First-principles data

| Compound | Space group | Case | Theory | Remark | Result |
|---|---|---|---|---|---|
| IrSi | P21/c | (100) surface, 8.4 Å film | optPBE-vdW | - | surface energy 1.68 J/m² |
| tetragonal YRh2GaSi | P4/nmm | (100) facet, 6.1 Å slab | PET-OMat-S (machine-learned potential) | - | surface energy 1.42 J/m² |
| cubic SnPtGe | F-43m | (110) facet, 11.0 Å slab | HISS | doubtful | density of states within about 0.2 eV of the Fermi level 0.279 states/eV per atom |
| cubic HfCoNiIn | F-43m | - | HSE06 | - | density of states within about 0.2 eV of the Fermi level 0.120 states/eV per atom; spin polarisation near the Fermi level 99.74 %; largest spin moment on one atom 1.738 μB |